Simulation summary

| Crystal | Symmetry | System | Method | Median speed of the phonons responsible for heat conduction along the easiest heat-flow direction [km/s] | Median lifetime of heat-carrying phonons along the direction of highest thermal conductivity [ps] |
|---|---|---|---|---|---|
| orthorhombic HgZnSe2 | Pmn21, No. 31 | T/K = 300 | r2SCAN+rVV10 | 1.2 | 3.8 |